Crystal, System, Method, Remark, Result
"hydroxylated monoclinic HfO2(001), with 7.6 bridging OH per nm²", "surface Hf atom (bonded to 6 O and H; 1.1 Å below the adsorbate-free surface's top heavy atom) beside reacted B2H6 (rearranged), coverage 0.95 per nm²", r2SCAN ΔSCF on r2SCAN+rVV10 geometries, "its lab check passed, but had no case like this; other products may be lower; less sure for a transition metal in a compound", "ΔBE(Hf 4f7/2) vs. the substrate peak 0.27 eV; Hf 4f7/2 core-level shift excluding final-state screening, relative to the same line of the substrate 0.12 eV; final-state contribution to the Hf 4f7/2 core-level shift relative to the substrate peak 0.15 eV"
"Ru(0001), with a full layer of H in fcc hollows", "Hf atom (in a molecule with no bond to the surface; bonded to 4 O) of intact adsorbed Hf(OMe)4, coverage 0.99 per nm²", RPBE ΔSCF on r2SCAN+rVV10 geometries, not checked against measurements; the hole is probably overscreened in this small cell; less sure for a transition metal in a compound, "core-level Hf 4f7/2 binding-energy shift (relative to Hf bonded to 4 O in gaseous Hf(OMe)4, after adding the adsorbate-free surface's work function) -0.45 eV"
"dried a-SiO2 with strained, exposed Si atoms and 1.4 free OH groups per nm²", "Hf atom (bonded to 10 C and 2 Cl, and to O of the surface) of intact adsorbed HfCp2Cl2, areal coverage of 0.69 per square nanometer", r2SCAN ΔSCF on r2SCAN+rVV10 geometries, "not checked against measurements; one small patch, and a learned potential made the glass; the surface is metastable, as it has a lower form; less sure for a transition metal in a compound", core-level Hf 4f7/2 binding-energy shift (relative to Hf bonded to 2 Cl and 10 C in gaseous HfCp2Cl2) 0.87 eV; initial-state part of the Hf 4f7/2 shift (relative to Hf bonded to 2 Cl and 10 C in gaseous HfCp2Cl2) 1.59 eV; final-state (screening) part of the Hf 4f7/2 shift (relative to Hf bonded to 2 Cl and 10 C in gaseous HfCp2Cl2) -0.72 eV
anatase TiO2(001) hydroxylated to 4.7 terminal OH groups/nm², "Hf atom (bonded to 4 O, and to 2 O of the surface) of intact adsorbed Hf(OMe)4, areal coverage of 0.78 per square nanometer", PBEsol ΔSCF on r2SCAN+rVV10 geometries, not checked against measurements; the real surface's full reconstruction is left out; less sure for a transition metal in a compound, Hf 4f7/2 core-level shift relative to Hf bonded to 4 O in gas-phase Hf(OMe)4 0.62 eV
"(0001) face of hexagonal-phase La2O3 after hydroxylation, with OH at an areal density of 10.0 nm⁻²", "Hf atom (in C9H24HfN3; bonded to 3 N, and to 2 O of the surface) of the adsorbed product of the step O-H* + Hf(NEtMe)4 → O-Hf(NEtMe)3* + HNEtMe, areal coverage of 0.83 per square nanometer", HSE06 ΔSCF on r2SCAN+rVV10 geometries, "not checked against measurements; one of several forms of this termination; the surface is metastable, as it has a lower form; the product may have lower forms; a little less sure, as it converged slowly; less sure for a transition metal in a compound", Hf 4f7/2 binding energy shift relative to Hf bonded to 4 N in gas-phase Hf(NEtMe)4 -1.33 eV
"fluorinated α-Al2O3(1-102), with 8.2 terminal F and 8.2 bridging F per nm²", "Hf atom (in Cl3Hf; bonded to 3 Cl, and to 2 F of the surface) of reacted HfCl4 (split into Cl3Hf (on F) and Cl (on Al)), coverage 0.82 per nm²", HSE06 ΔSCF on r2SCAN+rVV10 geometries, "not checked against measurements; the surface is metastable, as it has a lower form; other products may be lower; less sure for a transition metal in a compound", XPS chemical shift of Hf 4f7/2 vs. Hf bonded to 4 Cl in HfCl4(g) 2.06 eV
(111)-oriented TiN with O on every N site of the next growth layer and H attached to one of every three such O atoms, "Hf atom (in C12H35HfN4; bonded to 4 N, and to O of the surface) of reacted Hf(NEtMe)4 (turned into C12H35HfN4 (with H3 from the slab, on O)), areal coverage of 0.62 per square nanometer", PBEsol ΔSCF on r2SCAN+rVV10 geometries, not checked against measurements; an idealized termination; other products may be lower; less sure for a transition metal in a compound, "core-level Hf 4f7/2 binding-energy shift (relative to Hf bonded to 4 N in gaseous Hf(NEtMe)4, after adding the adsorbate-free surface's work function) 0.47 eV"
surface-hydroxylated m-ZrO2(-111) (4.5 OH_br/nm²), "Hf atom (in C16H41HfN4; bonded to 4 N, and to O of the surface) of reacted Hf(NEt2)4 (turned into C16H41HfN4 (with H from the slab, on O)), areal coverage of 0.56 per square nanometer", HSE06 ΔSCF on r2SCAN+rVV10 geometries, not checked against measurements; other products may be lower; less sure for a transition metal in a compound, core-level Hf 4f7/2 binding-energy shift (relative to Hf bonded to 4 N in gaseous Hf(NEt2)4) 0.02 eV
β-Si3N4(0001) surface with 6.0 NH2 and 6.0 NH groups per nm², "Hf atom (in a molecule with no bond to the surface; bonded to 4 O) of intact adsorbed Hf(OtBu)4, areal coverage of 0.67 per square nanometer", HSE06 ΔSCF on r2SCAN+rVV10 geometries, not checked against measurements; less sure for a transition metal in a compound, core-level Hf 4f7/2 binding-energy shift (relative to Hf bonded to 4 O in gaseous Hf(OtBu)4) -0.35 eV
pristine Ta(110), "Hf atom (bonded to 4 Cl, and to 2 Ta of the surface) of intact adsorbed HfCl4, areal coverage of 0.81 per square nanometer", r2SCAN ΔSCF on r2SCAN+rVV10 geometries, "not checked against measurements; partly dissociated, with a bond stretched by over 18%; less sure for a transition metal in a compound", "work-function-corrected Hf 4f7/2 binding energy shift vs. Hf with 4 bonded Cl neighbours in HfCl4 vapour (Φ of the adsorbate-free surface added) -4.31 eV; initial-state Hf 4f7/2 binding energy shift (vs. Hf bound to 4 Cl in gaseous HfCl4, work function of the adsorbate-free surface added) -0.76 eV; final-state (FS) term of the Hf 4f7/2 CLS (ref. Hf bound to 4 Cl in HfCl4 gas, adsorbate-free surface WF added) -3.55 eV"
pristine Ir(111), "Hf atom (bonded to 3 N and C, and to 2 Ir of the surface) of intact adsorbed HfCp(NMe2)3, areal coverage of 0.98 per square nanometer", RPBE ΔSCF on r2SCAN+rVV10 geometries, "not checked against measurements; partly dissociated, with a bond stretched by over 18%; less sure for a transition metal in a compound", "core-level Hf 4f7/2 binding-energy shift (relative to Hf bonded to 3 N and 5 C in gaseous HfCp(NMe2)3, after adding the adsorbate-free surface's work function) 0.21 eV"